[scalar-relativistic r²SCAN] an isolated pair of neutral O and La atoms, lowest electronic state found, classical scattering by the repulsive part of the potential, La striking O at rest, by laboratory energy (remark: not checked against measurements; the basis may hold a barely bound electron too tightly): nuclear stopping cross section (at 29046 eV) = 2310 eV Å²
[scalar-relativistic r²SCAN] pair of neutral V and In atoms in vacuum, lowest-lying state found, classical elastic scattering, repulsive part of the interaction, V initially at rest, vs. In lab kinetic energy (remark: not checked against measurements): nuclear stopping cross section (at 325 eV) = 619 eV Å², nuclear stopping cross section (at 976 eV) = 1110 eV Å², nuclear stopping cross section (at 3254 eV) = 1960 eV Å², nuclear stopping cross section (at 9762 eV) = 3070 eV Å²
[scalar-relativistic r²SCAN] an isolated pair of neutral In and Lu atoms, lowest electronic state found, classical scattering by the repulsive part of the potential, In striking Lu at rest, by laboratory energy (remark: not checked against measurements): nuclear stopping cross section (at 166 eV) = 428 eV Å², nuclear stopping cross section (at 497 eV) = 816 eV Å², nuclear stopping cross section (at 1656 eV) = 1570 eV Å², nuclear stopping cross section (at 4969 eV) = 2660 eV Å²
[scalar-relativistic r²SCAN] pair of neutral V and Kr atoms in vacuum, lowest-lying state found, classical elastic scattering, repulsive part of the interaction, V initially at rest, vs. Kr lab kinetic energy (remark: not checked against measurements): nuclear stopping cross section (at 264 eV) = 513 eV Å², nuclear stopping cross section (at 793 eV) = 921 eV Å², nuclear stopping cross section (at 2645 eV) = 1570 eV Å², nuclear stopping cross section (at 7935 eV) = 2300 eV Å²
[scalar-relativistic r²SCAN] pair of neutral Li and Nb atoms in vacuum, lowest-lying state found, classical elastic scattering, repulsive part of the interaction, Li initially at rest, vs. Nb lab kinetic energy (remark: not checked against measurements): nuclear stopping cross section (at 1439 eV) = 373 eV Å², nuclear stopping cross section (at 4316 eV) = 573 eV Å², nuclear stopping cross section (at 14387 eV) = 815 eV Å², nuclear stopping cross section (at 43161 eV) = 911 eV Å²
[scalar-relativistic r²SCAN] pair of neutral Ru and Ba atoms in vacuum, lowest-lying state found, classical elastic scattering, repulsive part of the interaction, Ru initially at rest, vs. Ba lab kinetic energy (remark: not checked against measurements): nuclear stopping cross section (at 236 eV) = 591 eV Å², nuclear stopping cross section (at 708 eV) = 1200 eV Å², nuclear stopping cross section (at 2359 eV) = 2290 eV Å², nuclear stopping cross section (at 7076 eV) = 3720 eV Å²
[scalar-relativistic r²SCAN] pair of neutral Ca and Ni atoms in vacuum, lowest-lying state found, classical elastic scattering, repulsive part of the interaction, Ni initially at rest, vs. Ca lab kinetic energy (remark: not checked against measurements): nuclear stopping cross section (at 168 eV) = 243 eV Å², nuclear stopping cross section (at 505 eV) = 445 eV Å², nuclear stopping cross section (at 1683 eV) = 809 eV Å², nuclear stopping cross section (at 5049 eV) = 1200 eV Å²
[scalar-relativistic r²SCAN] an isolated pair of neutral Li and Ru atoms, lowest electronic state found, classical scattering by the repulsive part of the potential, Ru striking Li at rest, by laboratory energy (remark: not checked against measurements): nuclear stopping cross section (at 1556 eV) = 354 eV Å², nuclear stopping cross section (at 4669 eV) = 565 eV Å², nuclear stopping cross section (at 15563 eV) = 831 eV Å², nuclear stopping cross section (at 46690 eV) = 969 eV Å²
[scalar-relativistic r²SCAN] pair of neutral Mo and Tl atoms in vacuum, lowest-lying state found, classical elastic scattering, repulsive part of the interaction, Tl initially at rest, vs. Mo lab kinetic energy (remark: not checked against measurements): nuclear stopping cross section (at 147 eV) = 362 eV Å², nuclear stopping cross section (at 441 eV) = 690 eV Å², nuclear stopping cross section (at 1469 eV) = 1320 eV Å², nuclear stopping cross section (at 4408 eV) = 2220 eV Å²
[scalar-relativistic r²SCAN] pair of neutral Cu and Nb atoms in vacuum, lowest-lying state found, classical elastic scattering, repulsive part of the interaction, Nb initially at rest, vs. Cu lab kinetic energy (remark: not checked against measurements): nuclear stopping cross section (at 168 eV) = 312 eV Å², nuclear stopping cross section (at 505 eV) = 593 eV Å², nuclear stopping cross section (at 1684 eV) = 1120 eV Å², nuclear stopping cross section (at 5052 eV) = 1810 eV Å²
[scalar-relativistic r²SCAN] pair of neutral K and Hf atoms in vacuum, lowest-lying state found, classical elastic scattering, repulsive part of the interaction, Hf initially at rest, vs. K lab kinetic energy (remark: not checked against measurements): nuclear stopping cross section (at 122 eV) = 156 eV Å², nuclear stopping cross section (at 366 eV) = 283 eV Å², nuclear stopping cross section (at 1219 eV) = 504 eV Å², nuclear stopping cross section (at 3657 eV) = 786 eV Å²
[scalar-relativistic r²SCAN] pair of neutral Sb and Bi atoms in vacuum, lowest-lying state found, classical elastic scattering, repulsive part of the interaction, Sb initially at rest, vs. Bi lab kinetic energy (remark: not checked against measurements): nuclear stopping cross section (at 272 eV) = 772 eV Å², nuclear stopping cross section (at 815 eV) = 1530 eV Å², nuclear stopping cross section (at 2716 eV) = 2980 eV Å², nuclear stopping cross section (at 8149 eV) = 4960 eV Å²
[scalar-relativistic r²SCAN] pair of neutral As and Sr atoms in vacuum, lowest-lying state found, classical elastic scattering, repulsive part of the interaction, Sr initially at rest, vs. As lab kinetic energy (remark: not checked against measurements): nuclear stopping cross section (at 186 eV) = 422 eV Å², nuclear stopping cross section (at 557 eV) = 762 eV Å², nuclear stopping cross section (at 1855 eV) = 1350 eV Å², nuclear stopping cross section (at 5565 eV) = 2130 eV Å²
[scalar-relativistic r²SCAN] pair of neutral Br and Ir atoms in vacuum, lowest-lying state found, classical elastic scattering, repulsive part of the interaction, Ir initially at rest, vs. Br lab kinetic energy (remark: not checked against measurements): nuclear stopping cross section (at 142 eV) = 282 eV Å², nuclear stopping cross section (at 425 eV) = 562 eV Å², nuclear stopping cross section (at 1416 eV) = 1070 eV Å², nuclear stopping cross section (at 4247 eV) = 1770 eV Å²
[scalar-relativistic r²SCAN] pair of neutral Nb and Lu atoms in vacuum, lowest-lying state found, classical elastic scattering, repulsive part of the interaction, Nb initially at rest, vs. Lu lab kinetic energy (remark: not checked against measurements): nuclear stopping cross section (at 288 eV) = 622 eV Å², nuclear stopping cross section (at 865 eV) = 1230 eV Å², nuclear stopping cross section (at 2883 eV) = 2400 eV Å², nuclear stopping cross section (at 8650 eV) = 4040 eV Å²
[scalar-relativistic r²SCAN] pair of neutral Li and Au atoms in vacuum, lowest-lying state found, classical elastic scattering, repulsive part of the interaction, Li initially at rest, vs. Au lab kinetic energy (remark: not checked against measurements): nuclear stopping cross section (at 2938 eV) = 426 eV Å², nuclear stopping cross section (at 8814 eV) = 692 eV Å², nuclear stopping cross section (at 29381 eV) = 1050 eV Å², nuclear stopping cross section (at 88144 eV) = 1330 eV Å²
[scalar-relativistic r²SCAN] pair of neutral Ti and Cr atoms in vacuum, lowest-lying state found, classical elastic scattering, repulsive part of the interaction, Ti initially at rest, vs. Cr lab kinetic energy (remark: not checked against measurements): nuclear stopping cross section (at 209 eV) = 295 eV Å², nuclear stopping cross section (at 626 eV) = 555 eV Å², nuclear stopping cross section (at 2086 eV) = 1020 eV Å², nuclear stopping cross section (at 6259 eV) = 1490 eV Å²
[scalar-relativistic r²SCAN] pair of neutral Fe and Ta atoms in vacuum, lowest-lying state found, classical elastic scattering, repulsive part of the interaction, Fe initially at rest, vs. Ta lab kinetic energy (remark: not checked against measurements): nuclear stopping cross section (at 424 eV) = 578 eV Å², nuclear stopping cross section (at 1272 eV) = 1170 eV Å², nuclear stopping cross section (at 4240 eV) = 2320 eV Å², nuclear stopping cross section (at 12721 eV) = 3880 eV Å²
[scalar-relativistic r²SCAN] pair of neutral N and O atoms in vacuum, lowest-lying state found, classical elastic scattering, repulsive part of the interaction, O initially at rest, vs. N lab kinetic energy (remark: not checked against measurements): nuclear stopping cross section (at 188 eV) = 106 eV Å², nuclear stopping cross section (at 563 eV) = 184 eV Å², nuclear stopping cross section (at 1875 eV) = 246 eV Å², nuclear stopping cross section (at 5626 eV) = 247 eV Å²
[scalar-relativistic r²SCAN] pair of neutral B and Ne atoms in vacuum, lowest-lying state found, classical elastic scattering, repulsive part of the interaction, B initially at rest, vs. Ne lab kinetic energy (remark: not checked against measurements): nuclear stopping cross section (at 287 eV) = 166 eV Å², nuclear stopping cross section (at 860 eV) = 262 eV Å², nuclear stopping cross section (at 2867 eV) = 320 eV Å², nuclear stopping cross section (at 8600 eV) = 310 eV Å²
[scalar-relativistic r²SCAN] pair of neutral As and Tl atoms in vacuum, lowest-lying state found, classical elastic scattering, repulsive part of the interaction, Tl initially at rest, vs. As lab kinetic energy (remark: not checked against measurements): nuclear stopping cross section (at 137 eV) = 264 eV Å², nuclear stopping cross section (at 410 eV) = 519 eV Å², nuclear stopping cross section (at 1367 eV) = 993 eV Å², nuclear stopping cross section (at 4100 eV) = 1640 eV Å²
[scalar-relativistic r²SCAN] an isolated pair of neutral Fe and Xe atoms, lowest electronic state found, classical scattering by the repulsive part of the potential, Fe striking Xe at rest, by laboratory energy (remark: not checked against measurements): nuclear stopping cross section (at 143 eV) = 269 eV Å², nuclear stopping cross section (at 428 eV) = 502 eV Å², nuclear stopping cross section (at 1425 eV) = 904 eV Å², nuclear stopping cross section (at 4276 eV) = 1430 eV Å²
[scalar-relativistic r²SCAN] pair of neutral O and Cd atoms in vacuum, lowest-lying state found, classical elastic scattering, repulsive part of the interaction, Cd initially at rest, vs. O lab kinetic energy (remark: not checked against measurements): nuclear stopping cross section (at 114 eV) = 71.2 eV Å², nuclear stopping cross section (at 343 eV) = 127 eV Å², nuclear stopping cross section (at 1142 eV) = 213 eV Å², nuclear stopping cross section (at 3427 eV) = 293 eV Å²
[scalar-relativistic r²SCAN] pair of neutral N and Cu atoms in vacuum, lowest-lying state found, classical elastic scattering, repulsive part of the interaction, Cu initially at rest, vs. N lab kinetic energy (remark: not checked against measurements): nuclear stopping cross section (at 122 eV) = 72.5 eV Å², nuclear stopping cross section (at 366 eV) = 124 eV Å², nuclear stopping cross section (at 1220 eV) = 205 eV Å², nuclear stopping cross section (at 3661 eV) = 263 eV Å²